DFT results

Task: estimate the r2SCAN+rVV10 result for PtGeSe₃ [C2/m].
Answer: energy spacing of the two uppermost valence bands 0.54 eV

Q: What does r2SCAN+rVV10 give for CsBrF [I4/mmm]?
A: The energy spacing of the two uppermost valence bands is 0.00 eV.

Q: What does r2SCAN+rVV10 give for C₁₅H₁₇N₃O₅ [P2₁]?
A: The energy spacing of the two uppermost valence bands is 0.00 eV.

Task: estimate the r2SCAN+rVV10 result for BaBeCl4 [P21/m].
Answer: energy spacing of the two uppermost valence bands 0.00 eV

Task: estimate the DFT-r2SCAN result for Sr₂CdUO₆ [P2₁/c].
Answer: energy spacing of the two uppermost valence bands 0.00 eV

Task: estimate the DFT-r2SCAN result for Na2HgPdF8 [P2/m].
Answer: energy spacing of the two uppermost valence bands 0.36 eV

Task: estimate the r2SCAN+rVV10 result for Cs₆H₅I [C2/m].
Answer: energy spacing of the two uppermost valence bands 0.03 eV

Task: estimate the DFT-r2SCAN result for SrLuCuSe₂S [Cmcm].
Answer: energy spacing of the two uppermost valence bands 0.01 eV

Q: What does r2SCAN+rVV10 give for Li₂InPaBr₈ [P2/m]?
A: The energy spacing of the two uppermost valence bands is 1.04 eV.

Task: estimate the DFT-r2SCAN result for CsSb₂O₄(PO₄) [C2/m].
Answer: energy spacing of the two uppermost valence bands 0.00 eV

Task: estimate the DFT-r2SCAN result for TlLa(CO₃)₂ [C2/c].
Answer: energy spacing of the two uppermost valence bands 0.06 eV

Q: What does r2SCAN+rVV10 give for Na₃LaS₃ [R-3]?
A: The energy spacing of the two uppermost valence bands is 0.09 eV.

Task: estimate the r2SCAN+rVV10 result for C₁₆H₁₄OS [Pc].
Answer: energy spacing of the two uppermost valence bands 0.00 eV

Q: What does r2SCAN+rVV10 give for niobium pentafluoride (NbF₅) [Pnma]?
A: The energy spacing of the two uppermost valence bands is 0.00 eV.

Q: What does DFT-r2SCAN give for K₂CaThO₄ [P2/m]?
A: The energy spacing of the two uppermost valence bands is 0.41 eV.

Q: What does r2SCAN+rVV10 give for Ca₄AsBr₅ [C2/m]?
A: The energy spacing of the two uppermost valence bands is 0.47 eV.

Task: estimate the DFT-r2SCAN result for silica (SiO₂) [P-1].
Answer: energy spacing of the two uppermost valence bands 0.00 eV

Q: What does DFT-r2SCAN give for Ga₂GeS₄ [Cccm]?
A: The energy spacing of the two uppermost valence bands is 0.00 eV.

Task: estimate the r2SCAN+rVV10 result for Fr₃RbSe₂ [P-4m2].
Answer: energy spacing of the two uppermost valence bands 0.03 eV

Q: What does r2SCAN+rVV10 give for Ag₃VSe₄ [P-43m]?
A: The energy spacing of the two uppermost valence bands is 0.00 eV.

Task: estimate the r2SCAN+rVV10 result for C₄H₄Cl₆Ga₂N₂ [P2₁/c].
Answer: energy spacing of the two uppermost valence bands 0.00 eV

Task: estimate the r2SCAN+rVV10 result for RbNdSe2 [R-3m].
Answer: energy spacing of the two uppermost valence bands 0.00 eV

Q: What does r2SCAN+rVV10 give for NaLaCdCl₆ [P-31c]?
A: The energy spacing of the two uppermost valence bands is 0.00 eV.

Q: What does DFT-r2SCAN give for GaOF [P2₁/c]?
A: The energy spacing of the two uppermost valence bands is 0.00 eV.

Q: What does r2SCAN+rVV10 give for Ba₇Br₂Cl₁₂ [P-6]?
A: The energy spacing of the two uppermost valence bands is 0.00 eV.

Q: What does r2SCAN+rVV10 give for C14H12N2O6 [P21/c]?
A: The energy spacing of the two uppermost valence bands is 0.00 eV.

Task: estimate the DFT-r2SCAN result for LaAuO₃ [Pbcm].
Answer: energy spacing of the two uppermost valence bands 0.01 eV

Q: What does DFT-r2SCAN give for La₃Mo₄O₁₆F [P-1]?
A: The energy spacing of the two uppermost valence bands is 0.00 eV.

Task: estimate the DFT-r2SCAN result for RbKMg2H6 [P4/mmm].
Answer: energy spacing of the two uppermost valence bands 0.26 eV

Task: estimate the r2SCAN+rVV10 result for NbP4S10Cl5 [P-1].
Answer: energy spacing of the two uppermost valence bands 0.00 eV

Task: estimate the r2SCAN+rVV10 result for C6H14MgN8O14 [P-1].
Answer: energy spacing of the two uppermost valence bands 0.00 eV

Task: estimate the r2SCAN+rVV10 result for BaSn₅Te₆ [C2/m].
Answer: energy spacing of the two uppermost valence bands 0.22 eV